Computed values

MgMnO2 in P4/mmm, No. 123 was studied in PET-OMat-S (machine-learned potential) (remark: not the ground state), where its lowest zone-centre optic mode frequency (negative when imaginary) equals -230.5 cm⁻¹.
Within PET-MAD-S 1.6 (machine-learned potential), B2Al3P4As in R3m, No. 160 is found to have a lowest zone-centre optic mode frequency (negative when imaginary) of 69.45 cm⁻¹.
Within PET-MAD-S 1.6 (machine-learned potential), AgAl in P-6m2, No. 187 (+0.8% biaxial strain in the (0001) plane) is found to have a lowest zone-centre optic mode frequency (negative when imaginary) of 120.7 cm⁻¹.
WReSe4 in P-6m2, No. 187 was studied in optB88-vdW, where its lowest zone-centre optic mode frequency (negative when imaginary) equals 25.14 cm⁻¹.